At the HISS level, regular Al–O bond near the interface between amorphous InGaZn4O7 and amorphous Al2O3 on top of it (2.9 Å into the amorphous Al2O3 from interface 1, total charge 0, reaction: Al-O + H2O → Al-OH + H-O) (remark: one path at one site in one model; the bonds that change differ from those named; not checked against measurements) shows an energy of the initial state with respect to the neutral site plus free H2O of 0.38 eV and a final-state energy, EFS, with the bare neutral site and H2O in the gas phase as the energy zero of 0.69 eV.
At the B2GP-PLYP-D3(BJ)//ωB97X-D3(BJ) level, the gas-phase dissociative electron attachment e⁻ + YMe2(OH) → YMe2 + OH⁻ (remark: not checked against measurements) shows a 0 K thermochemical threshold energy of 3.67 eV.